Computed values

Q: What does r²SCAN give for orthorhombic VMoNiIr (space group Pmmm)?
A: The nearest-neighbour bond length d(Ni–Ir) is 2.63 angstrom and the nearest-neighbour bond length d(V–Mo) is 2.63 angstrom.